Computed values

Crystal & Space group & System & experimental value & Method & Remark & Result \\
\hline
6R-tantalum disulfide & - & - & - & rVV10 & - & density of states within about 0.4 eV of the Fermi level 0.546 states/eV per atom \\
Na₅AuCl₄ (sodium gold chloride) & C2/m, No. 12 & - & - & SOGGA & - & formation energy -1.38 eV/atom \\
Sc5ZrRh4 & P4/mmm & - & - & PBEsol & - & elastic constant C33 165.0 GPa; elastic constant C44 57.36 GPa; Poisson's ratio (Hill average) 0.320; longitudinal speed of sound in a polycrystal 5.226 km/s; transverse speed of sound in a polycrystal 2.687 km/s; elastic Debye temperature 345.6 K \\
CdSiN2 & I-42d & - & - & HSE06 & - & lattice constant a 4.785 Å; lattice constant c 8.184 Å; density 5.973 g/cm³; mean distance to the nearest neighbour 1.878 Å; shortest distance between two atoms 1.747 Å \\
CaGa3Al & I4mm & (100) surface, 13.0 Å film & - & r2SCAN+SOC & - & work function 3.95 eV \\
HZnOF & Pnma & Al substituting for Zn, 1 in 8 & undoped HZnOF (Pna21): optical gap 3.6 eV (298 K, direct transition assumed, UV-Vis Tauc plot) & LDA & - & calculated widest gap near the Fermi level 2.598 eV; calculated gap between filled and empty levels 0.000 eV \\
MnAu₂Ga intermetallic & Fm3̄m, No. 225 & (110)-oriented surface, 4.5 Å slab & - & PBEsol+SOC & - & surface energy 1.01 J/m2 \\
CsBi2Br7 & P-1 & - & - & HSE06 & - & lattice constant a 7.858 Å; lattice constant b 9.946 Å; lattice constant c 10.75 Å \\
Pt₅Ag₆ intermetallic & Cm, No. 8 & neutral V_Ag (site 6 of 6), supercell size: 33 atoms, chemical potential limit: Ag-rich & - & PET-OMat-S (machine-learned potential) & - & formation energy 0.82 eV \\
La4Pt3Ni & Pmm2 & Au substituting for Ni, 1 in 4 & - & r2SCAN & doubtful: the average over energy may be far from the value at the Fermi level itself, and can even change the other way & density of states within about 0.4 eV of the Fermi level 0.737 states/eV per atom \\
Cs₂InBr₅ (cesium indium bromide) & I4mm, No. 107 & - & - & SG4 & - & volume 41.7 Å³/atom \\
selenium & Cmcm, No. 63 & (100)-oriented surface, 12.4 Å slab & - & HSEsol & doubtful & density of states within about 0.2 eV of the Fermi level 0.190 states/eV per atom \\
Au2In6Sn & P-3m1 & neutral Sn vacancy, 36-atom cell, from the pure elements & - & PBEsol & doubtful & formation energy 0.62 eV \\
wurtzite copper hydride & - & Pb_Cu, 1 out of 18 & - & PBEsol & - & lattice constant a 2.802 Å; lattice constant c 4.859 Å; mean distance from the doped site to its 4 nearest neighbours 2.356 Å; change in volume per atom 5.960 % \\
In₃B₂PAs₄ & Imm2, No. 44 & (100)-oriented surface, 7.6 Å slab & - & MS1 & - & work function 4.38 eV \\
pentaniobium trisilicide & Fmmm, No. 69 & In_Si (site 3 of 3), 1 out of 12 & - & r2SCAN & - & lattice constant a 9.373 Å; lattice constant b 9.392 Å; lattice constant c 11.93 Å; mean distance from the doped site to its 9 nearest neighbours 2.709 Å; change in volume per atom 1.871 % \\
In2Si2O7 & C2/m & Li substituting for In, 1 in 6 & - & PET-OMat-S (machine-learned potential) & - & substitution energy 3.35 eV \\
Na4PtO4 & I4/m & - & - & r2SCAN+rVV10 & - & volume 12.8 Å³/atom \\
Nb₂WMo₄ intermetallic & R3m, No. 160 & - & - & HSE06 & - & density of states within about 0.4 eV of the Fermi level 0.399 states/eV per atom \\
Co₄PtNi intermetallic & Pmm2, No. 25 & (110)-oriented surface, 6.2 Å slab & - & r2SCAN & - & magnetic moment 1.48 μB/atom \\
α-titanium aluminum carbide 312 & - & Sn_Ti (3-fold site), 1 out of 24 & - & PBEsol & - & substitution energy 3.72 eV \\
InGa3Te2Se2 & Cm & - & - & LDA & - & electron effective mass 0.12 m_e \\
Nb2Pd9Bi & P4/mmm & Ta substituting for Nb, 1 in 4 & - & WC & doubtful: it includes the strain energy of another functional's geometry & substitution energy -0.25 eV \\
RbAgO₂ (rubidium silver oxide) & Cmcm, No. 63 & Cl_O, 1 out of 16 & - & vdW-DF-C09 & - & calculated gap between filled and empty levels 0.277 eV \\
NbZnGa & P4/nmm & (100) surface, 9.2 Å film & - & r2SCAN+SOC & - & density of states within about 0.2 eV of the Fermi level 0.541 states/eV per atom \\
V₃Al intermetallic & P4/mmm, No. 123 & (110)-oriented surface, 8.6 Å slab & - & LDA & doubtful: it includes the strain energy of another functional's geometry & surface energy 2.63 J/m2 \\
ordered Zr₀.₇₅Ti₀.₂₅S₂ & - & As_S (next to 1 Ti and 2 Zr) in a sheet, 1 out of 24 & - & LDA & - & work function 6.44 eV \\
TiNb3Ga2 & - & (010) film, about 13 Å thick (on the ordered crystal's own axes) & - & LDA & - & density of states within about 0.2 eV of the Fermi level 1.000 states/eV per atom \\
MgO₈Cl₂ & P2₁/c, No. 14 & S_O (site 4 of 4), 1 out of 32 & - & DD-PBE0 & - & calculated widest gap near the Fermi level 7.741 eV; calculated gap between filled and empty levels 7.741 eV \\
Cd₅HgTe₆ (cadmium mercury telluride) & P31m, No. 157 & - & - & PBEsol & - & electron effective mass 0.04 m_e \\
Nb₅Sn intermetallic & Cmmm, No. 65 & (100)-oriented surface, 9.2 Å slab & - & PBEsol & - & work function 4.64 eV \\
IrRh₂Pt intermetallic & P4/mmm, No. 123 & - & - & PET-OMAD-S (machine-learned potential) & - & elastic constant C44 176.3 GPa; Poisson's ratio (Hill average) 0.271; longitudinal speed of sound in a polycrystal 5.490 km/s; transverse speed of sound in a polycrystal 3.076 km/s; elastic Debye temperature 423.0 K \\